Crystal	Symmetry	System	Theory	Remark	Magnetization M [Bohr magnetons per atom]	measured
Ni	P63/mmc	-	DFT-PBEsol	-	0.62	Ni (Fm-3m): saturation moment per atom 0.604 μB (extrapolated to 0 K)
BaV3O8	P21/m	-	DFT-r2SCAN	-	0.08	-
CoNiCu2	R-3m	-	DFT (LDA)	-	0.39	-
Cr2PAs	Pmn21	+1% uniaxial strain along [010]	DFT-PBE	doubtful	0.39	-
CoAl2O4	Fd-3m	-	optB88-vdW	not the ground state	0.43	-
perovskite TiFeO3	Pnma	-1% isotropic strain within the (100) plane	DFT-PBEsol	not the ground state	0.80	-
PdMnSb	I-4m2	-	DFT-PBEsol	not the ground state	0.00	PdMnSb (C1b, F-43m): saturation moment per atom 1.32 μB
Ti2YScO6	P3m1	at 6 GPa	SCAN	-	0.20	-
MnSe	Fm-3m	-	DFT (LDA)	-	2.00	-
K2NaCrF6	Fm-3m	-	PBE+U	-	0.30	-
Cs2AuMnCl6	P-3m1	6 GPa	DFT-PBE	-	0.40	-
IrRhCo2	P3m1	-	revTPSS	-	0.88	-